formula & system & functional & remark & result \\
\hline
SiO2 on Si0.75Ge0.25(001) with H incorporated interstitially at the interface & areal density 1.66 × 10¹⁴ cm⁻² & HSE & another sort of site lies lower; an idealized interface; this method failed its lab check & segregation energy E_seg from the Si0.75Ge0.25 interior -0.49 eV; dopant-induced potential step at the SiO2/Si0.75Ge0.25 interface (positive when SiO2 bands rise relative to Si0.75Ge0.25) 0.00 eV \\
β-Ga2O3–β-Al1.5In0.5O3 heterointerface (substrate: β-Al1.25In0.5Ga0.25O3(−201)) & - & a dielectric-dependent hybrid+SOC & - & conduction-band edge of the second layer above that of the first layer 1.052 eV; calculated bandgap of the first layer 4.957 eV; calculated bandgap of the second layer 6.095 eV \\
amorphous La0.6Be0.4O1.3 on GaSb & - & dielectric-dependent PBE0 & a learned potential made the glass; this method failed its lab check & calculated insulator band gap 5.745 eV \\
I-42d CdGeAs2(101) on I-42d CdSiAs2(101), fit 2 & - & r2SCAN+rVV10 & - & separation work 1.49 J m⁻²; minimum atom–atom separation across the interface 2.35 Å; interface dipole potential step -0.02 eV \\
Pd2Si on F-terminated diamond(111) & - & r²SCAN & - & γ_int -4.36 J m⁻² \\
cubic BaSnO3(110)/rhombohedral BaTiF6(01-12) heterojunction & - & r2SCAN+rVV10 with HSE06 band edges & - & valence-band edge of the film above that of the substrate 3.44 eV; conduction-band edge of the film above that of the substrate -0.61 eV \\
LaAlO3(10−14)/Sb(0001) interface & - & r2SCAN+rVV10 with HSE06 band edges & - & φBn 2.00 eV \\
Al0.75Ga0.25N/Al0.4375Ga0.5625N on GaN(0001) & - & HSE06+SOC & - & conduction-band edge of the second layer above that of the first layer -0.408 eV; calculated bandgap of the first layer 4.544 eV; calculated bandgap of the second layer 4.003 eV \\